## stannite copper zinc silicon selenide
PET-MAD-S 1.6 (machine-learned potential) results
orientation-averaged phonon thermal conductivity at room temperature: 4.664 W m⁻¹ K⁻¹
κ_ph(300 K) perpendicular to the c axis: 4.689 W m⁻¹ K⁻¹
κ_L,c(300 K): 4.614 W m⁻¹ K⁻¹
directionally averaged lattice thermal conductivity at room temperature without isotope scattering: 4.714 W m⁻¹ K⁻¹